GGA-PBE gives hexagonal molybdenum monoarsenide (space group P63/mmc, #194) an atomic volume of 16.4 Å^3/atom.
LDA gives monoclinic FeCrB8 (space group P2/m, #10) (remark: doubtful: it includes the strain energy of another functional's geometry) a formation energy per atom of -0.30 eV/atom.
SevenNet-0 (machine-learned potential) gives monoclinic MoTi3Si2C6 (space group C2, #5) an atomic volume of 12.1 Å^3/atom.
vdW-DF2 gives rhombohedral ordered RuGe0.25Si0.75 (space group R3, #146) a computed band gap Eg of 0.17 eV.